Simulation summary

InGaPAs (space group P3m1), Zn substituting for Ga (next to 4 As), 1 in 9 by PBE+D3(BJ) (remark: doubtful: it includes the strain energy of another functional's geometry) → substitution energy 0.73 eV
CoPdNi (space group No. 156) by EAM (force field) (remark: without LO-TO splitting) → highest zone-center phonon frequency 263 cm-1
Ta3Ge4Si2 (space group No. 5) by optB86b-vdW (remark: doubtful: it includes the strain energy of another functional's geometry) → formation energy -0.30 eV/atom
(100) FeCoB2 surface (space group No. 31), 7.5 Å thin film by GGA-PBE → mean distance to the nearest neighbour 1.939 Å, distance between the film's outermost nuclei 5.905 Å, shortest distance between two atoms 1.785 Å
In3Al2GaS3Se3 (space group Cm) by optB88-vdW (remark: doubtful: it includes the strain energy of another functional's geometry) → formation energy -0.72 eV/atom
CaGa4O7 (space group No. 15), neutral missing O atom (site 1 of 4), 24-site supercell, all Δμ = 0 relative to the elemental phases by GGA-PBEsol (remark: doubtful: it includes the strain energy of another functional's geometry) → formation energy 4.11 eV
rock-salt yttrium monobismuthide, neutral missing Y atom, supercell size: 32 atoms by GGA-PBEsol → mean outward shift of the defect site's first shell of neighbours -0.072 Å, largest shift of a host atom 0.072 Å
(100) YAgTe2 surface (space group No. 113), 17.3 Å thin film by GGA-PBE (remark: doubtful: it includes the strain energy of another functional's geometry) → surface energy 0.36 J/m2
NbSi3C4 (space group No. 156) by GGA-PBEsol → formation energy -0.05 eV/atom
ordered Al0.5Ga1.5SbBi (space group No. 5) by HSE06 (remark: doubtful: it includes the strain energy of another functional's geometry) → energy of mixing from Ga2SbBi and Al2SbBi in the I-42d structure 4.266 meV/atom
copper thiogallate (CuGaS2) (space group No. 31), (100) slab, 3.8 Å thin film by GGA-PBE → electron affinity 4.07 eV
indium monoarsenide (InAs), (110) slab, 8.8 Å thin film by RPBE (remark: doubtful: it includes the strain energy of another functional's geometry) → surface energy 0.34 J/m2; vs experiment: surface energy = 0.43 J/m² (single crystal, (110) face, indentation)
titanium digermanide (TiGe2), (010)-oriented film, thickness: approx. 11 Å by GGA-PBE → density of states within about 0.2 eV of the Fermi level 0.519 states/eV per atom
dinickel germanide (Ni2Ge) (space group No. 62), (001) slab, 7.3 Å thin film by PET-OMat-S (machine-learned potential) → surface energy 1.61 J/m2
ordered W0.5Mo0.5GeSi (space group No. 65) by GGA-PBE → elastic Debye temperature 561.7 K
lutetium hexaboride (LuB6) (space group No. 221) by GGA-PBEsol → volume 9.5 Å³/atom
ordered Mg0.5Zn0.5Rh2O4 (space group No. 216) by HSE06@PBE → calculated widest gap near the Fermi level 2.663 eV, calculated gap between filled and empty levels 2.663 eV
ordered Hf0.5Ti0.5Ge0.5Si0.5O4 (space group No. 6) by MACE-MPA-0 (machine-learned potential) → shear modulus (Hill average) 117.1 GPa, Young's modulus (Hill average) 296.6 GPa, highest zone-centre vibration of the computed cell 818.6 cm⁻¹, energy of mixing from HfGe2SiO8 and HfTi2SiO8 in the Pm structure 2.187 meV/atom
Mg3ZnO4 (space group P4/mmm), (110) surface, 10.6 Å film by GGA-PBEsol → mean distance to the nearest neighbour 2.098 Å, distance between the film's outermost nuclei 8.596 Å, shortest distance between two atoms 2.078 Å
ordered Sn0.5Ge0.5O2, (100)-oriented film, approximately 10 Å in thickness, {110}-oriented in the parent tetragonal frame, sulfur in place of the outermost oxygen by GGA-PBEsol → calculated band gap 0.00 eV
(0001) rhombohedral elemental bismuth surface, 11.6 Å thin film by WC (remark: doubtful) → density of states within about 0.2 eV of the Fermi level 0.092 states/eV per atom
Ti2VCN2 (space group No. 156) by r²SCAN → density of states within about 0.4 eV of the Fermi level 0.433 states/eV per atom
Si (space group I41/amd), neutral Si interstitial, under +1% of biaxial strain in the (001) plane, 32-atom cell by GGA-PBE → calculated widest gap near the Fermi level 0.459 eV, calculated gap between filled and empty levels 0.000 eV; vs experiment: undoped Si (α): band gap = 1.1 eV
(010) ordered Ge0.5Si0.5O2 surface (space group No. 14), 4.4 Å thin film by GGA-PBE → mean distance to the nearest neighbour 1.752 Å, distance between the film's outermost nuclei 4.062 Å, shortest distance between two atoms 1.711 Å